beta-Si3N4 (space group P6_3/m, #176), yttrium substituting for silicon, growth conditions giving the lowest defect formation energy by r²SCAN with HSE06 band edges → formation energy (charge 0, Fermi level at VBM) 5.15 eV, formation energy (charge -1, Fermi level at VBM) 6.13 eV
Ca2Al2Sn2O9 (space group Pbcn, #60), aluminum on the tin site, growth conditions giving the lowest defect formation energy by r²SCAN with HSE06 band edges → formation energy (charge 0, Fermi level at VBM) 2.13 eV
Cu2O (space group Pn-3m), F on O's site, in the growth that favours it most by r²SCAN with HSE06 band edges → formation energy (charge +1, Fermi level at VBM) 1.33 eV, formation energy (charge 0, Fermi level at VBM) 1.59 eV, formation energy (charge -1, Fermi level at VBM) 2.61 eV
HfOS (space group P213), Nb on Hf's site, in the growth that favours it most by r²SCAN with HSE06 band edges → formation energy (charge +1, Fermi level at VBM) -0.82 eV, formation energy (charge 0, Fermi level at VBM) 1.44 eV, formation energy (charge -1, Fermi level at VBM) 4.13 eV
C14H13N5O5 (space group P-1), F on O's site, site 2i at 0.34 0.68 0.61, in equilibrium with the phases into which the crystal would decompose by r²SCAN+rVV10 with HSE06 band edges (remark: further charges may be stable) → formation energy (charge +1, Fermi level at VBM) 0.06 eV
La4N2Se3 (space group C2/c), interstitial Se, in the growth that favours it most by r²SCAN+rVV10 with HSE06 band edges → formation energy (charge +2, Fermi level at VBM) 1.60 eV
BaAu2O4 (space group I4_1/a, #88), lanthanum substituting for barium, in equilibrium with the host's decomposition products by r²SCAN with HSE06 band edges (remark: further charges may be stable) → formation energy (charge +1, Fermi level at VBM) -0.84 eV
orthorhombic Y2W3O12 (space group Pbcn, #60), yttrium interstitial, growth conditions giving the lowest defect formation energy by r²SCAN with HSE06 band edges (remark: further charges may be stable) → formation energy (charge +1, Fermi level at VBM) 1.45 eV
Y4N2S3 (space group Pnnm, #58), fluorine substituting for sulfur, 4g site at (0.3, 0.8, 0), under growth conditions most favorable to the defect by r²SCAN with HSE06 band edges (remark: further charges may be stable) → formation energy (charge +1, Fermi level at VBM) -0.87 eV, formation energy (charge 0, Fermi level at VBM) 1.21 eV
Sr3GeO5 (space group P4/ncc, #130), germanium interstitial, growth conditions giving the lowest defect formation energy by r²SCAN with HSE06 band edges (remark: further charges may be stable) → formation energy (charge +3, Fermi level at VBM) -1.77 eV, formation energy (charge +2, Fermi level at VBM) -1.02 eV
double perovskite Ba2YSbO6, tungsten substituting for antimony, growth conditions giving the lowest defect formation energy by r²SCAN with HSE06 band edges (remark: further charges may be stable) → formation energy (charge +1, Fermi level at VBM) -3.32 eV, formation energy (charge 0, Fermi level at VBM) 0.78 eV, formation energy (charge -1, Fermi level at VBM) 5.39 eV
zincblende Ge0.5Si0.5 (space group F-43m, #216), silver substituting for germanium, growth conditions giving the lowest defect formation energy by r²SCAN with HSE06 band edges → formation energy (charge -1, Fermi level at VBM) 3.07 eV, formation energy (charge -2, Fermi level at VBM) 4.07 eV, formation energy (charge -3, Fermi level at VBM) 5.59 eV